DFT results

Task: estimate the r²SCAN result for monoclinic WGeSi (Cm, No. 8) (uniaxial [010] strain of -4.5%).
Answer: maximum distance from Si to its first-shell neighbors 2.754 angstrom and avg. transverse strain εT 1.032 %

Task: estimate the AM05 result for monoclinic HfSi5N8 (Pm, No. 6).
Answer: calculated energy band gap 2.72 eV

Q: What does rSCAN give for a free-standing 2D crystal of PbSn3O4 (uniaxial strain εyy = +1.6%, y in-plane and ⊥ shortest lattice vector) (remark: doubtful)?
A: The E_vac − E_VBM is 5.73 eV.

Task: estimate the GGA-PBE result for Pt2Ni2GeSi3 (Pm) (+2% biaxial strain in the (010) plane).
Answer: maximum distance from Si to its first-shell neighbors 2.723 angstrom and εzz (z normal to the (010) plane) -2.383 %

Task: estimate the r²SCAN+rVV10 result for tetragonal Al3NiRu (I4mm, No. 107) (remark: doubtful: it includes the strain energy of another functional's geometry).
Answer: ΔHf -0.65 eV atom⁻¹

Task: estimate the r²SCAN+D3(BJ) result for trigonal ordered MoS0.25Se1.75 (P3m1, No. 156) ((0001)-plane biaxial strain: -2%).
Answer: hole eff. mass (directional harmonic avg.) 1.404 m0, E_strained − E_unstrained 12.62 meV/atom and mean in-plane stress (negative in compression) -5.027 GPa

Task: estimate the GGA-PBE result for trigonal GaBaGeH (P3m1, No. 156) (remark: without LO-TO splitting).
Answer: ω_max(Γ) 1105 1/cm

Task: estimate the WC result for alpha-CsCl (Pm-3m) (at 0.5 GPa).
Answer: calculated Eg^dir 5.215 eV
As measured, CsCl (Pm-3m) at ambient pressure has a band gap of 8.3 eV.

Q: What does r²SCAN+rVV10 give for monoclinic Mo2Ta2SeTe7 (Pm, No. 6)?
A: The minimum first-shell coordination distance d_min of Te is 2.694 angstrom and the maximum distance from Te to its first-shell neighbors is 2.892 angstrom.

Q: What does GGA-PBE give for LiBaAs (P-6m2) (+1.2% biaxial strain in the (0001) plane)?
A: The minimum optical phonon frequency ω_min at the Γ point (imaginary modes negative) is 72.84 1/cm.

Task: estimate the GGA-PBE result for rhombohedral KSbV2O8 (R-3, No. 148).
Answer: mass per unit volume 3.325 g cm⁻³, average nearest-neighbor distance 1.852 angstrom, cell length a 5.257 angstrom, lattice parameter c 24.46 angstrom and average nearest-neighbor distance at the 4-coordinate V site 1.730 angstrom

Task: estimate the GGA-PBEsol result for rhombohedral AlBi2LaO6 (R3, No. 146) (remark: doubtful).
Answer: hole eff. mass (directional harmonic avg.) 2.457 m0